Calculated properties

Task: estimate the r²SCAN ΔSCF on r²SCAN+rVV10 geometries result for a surface N atom (bonded to 3 Si, and to Al of the adsorbate; 1.5 Å below the adsorbate-free surface's top heavy atom) beside the adsorbed product of the step AlMe2(OiPr) → AlMe(OiPr)* + Me* on bare (0001)-oriented β-Si3N4 surface (surface coverage 0.67 nm⁻²) (remark: its lab check passed, but had no case like this; the surface is metastable, as it has a lower form; the product may have lower forms).
Answer: N 1s BE (vs. E_vac of the adsorbate-free surface, one-point calibration to experiment) 402.88 eV, N 1s relative binding energy (substrate line set to zero) 0.24 eV, initial-state contribution to the substrate-referenced nitrogen 1s binding-energy shift 0.33 eV and N 1s XPS shift due to final-state effects, measured from the substrate's own peak -0.09 eV